Calculated properties

Formula & Symmetry & Method & Result \\
\hline
C₁₄H₂₆N₄ & P1̄, No. 2 & r2SCAN+rVV10 & pressure coefficient of the band gap dE_g/dP -61.2 meV/GPa; calculated band gap volume deformation potential 0.69 eV; calculated rate of change of the minimum vertical gap with the natural logarithm of volume 0.51 eV; bulk modulus B 11.3 GPa \\
holmium rhodium germanide Ho₂Rh₃Ge₅ & Ibam, No. 72 & r2SCAN meta-GGA & average partial charge on holmium by Bader partitioning 1.67 e; average partial charge on rhodium by Bader partitioning -0.89 e; average partial charge on germanium by Bader partitioning -0.14 e \\
lithium scandium germanide LiScGe & P6̄2m, No. 189 & r2SCAN meta-GGA & N(EF) 0.079 per eV per atom \\
lithium strontium plutonium nitride Li₂Sr₂PuN₄ & C2/m, No. 12 & r2SCAN meta-GGA & ΔE_hull 52 meV/atom; cohesive energy 4.11 eV per atom; calculated density 6.79 g cm⁻³; formation enthalpy with spin-orbit coupling -0.919 eV per atom \\
Ba3Mn2TiO9 & P63/mmc & r2SCAN+U & bulk elastic modulus 150 GPa \\
NaRh₂P₄O₁₄ & P1̄, No. 2 & r2SCAN meta-GGA & orbital-resolved DOS at EF for Rh 4d (eV⁻¹ per Rh atom) 1.70; orbital-resolved DOS at EF for P 3p (eV⁻¹ per P atom) 0.019; orbital-resolved DOS at EF for O 2p (eV⁻¹ per O atom) 0.16 \\
cesium silver lanthanum bromide CsAg₂LaBr₆ & C2/m, No. 12 & r2SCAN+rVV10 & average volume per atom 36.9 Å³ per atom \\
CdSrGeCl₆ & P4₂nm, No. 102 & r2SCAN+rVV10 & effective mass of holes in the a–b plane 1.4 m0; c-axis hole effective mass 46 m0 \\
In3Se & Cmmm & r2SCAN+rVV10 & E_form -0.25 eV per atom \\
Sr2AuSb & Fm-3m & r2SCAN+rVV10 & bulk elastic modulus 43 GPa \\
MnCr₃P₆O₂₄ & P1, No. 1 & r2SCAN+U & ΔE_hull 73 meV/atom; calculated density 3.15 g cm⁻³ \\
Mn₄Zn₅ intermetallic & I4/mmm, No. 139 & r2SCAN meta-GGA & orbital-resolved DOS at EF for Mn 3d (eV⁻¹ per Mn atom) 0.57; orbital-resolved DOS at EF for Zn 3d (eV⁻¹ per Zn atom) 0.008 \\